First-principles data

CaCdF6Rb2 in Fm-3m, No. 225
functional: DFT (r2SCAN)
remark: without LO-TO splitting
top optical phonon: 497 cm-1

ScPbIO6 in P312
functional: DFT-PBEsol
computed band gap: 1.72 eV

NiPd2 in I4/mmm, No. 139, uniaxial ε_[001] = +3%, ε⊥ = 0
functional: EAM (force field)
lowest optical phonon at the zone centre (negative if imaginary): 103.2 cm⁻¹

Nb3Ti in P4/nmm, No. 129
functional: PBEsol+DMFT
largest lasting moment of a d shell in the paramagnet: 0.285 μB
largest instantaneous moment of a d shell: 1.759 μB
mass enhancement of the quasiparticles: 1.164

MgCeCo2P2 in P-3m1
functional: DFT-PBEsol
volume: 14.5 Å³/atom

Heusler AlCo2Ti in Fm-3m, No. 225, (001)-plane biaxial strain: +3.6%, cell clamped out of plane
functional: DFT (r2SCAN)
mean distance to the nearest neighbour: 2.572 Å
shortest distance from Co to its first shell of neighbours: 2.572 Å
longest distance from Co to its first shell of neighbours: 2.572 Å

GeO8SiZr2 in I-4m2, No. 119
functional: DFT-PBEsol
lowest optical phonon at the zone centre (negative if imaginary): 113.2 cm⁻¹

AlFe6GaSi4 in I4/mmm, No. 139, +3% uniaxial strain parallel to [001]
functional: PET-MAD-S 1.6 (machine-learned potential)
volume: 10.8 Å³/atom